Calculations on Ba-substituted perovskite SrTiO3 (1 Ba on Sr sites per 4 formula units) ((001) film at +3% biaxial strain, space group Pmm2) with r2SCAN+rVV10 (remark: not checked against measurements; for one orientation of the dopants; its symmetry isn't settled) yield a largest displacement of O from its ideal site of 0.06 Å.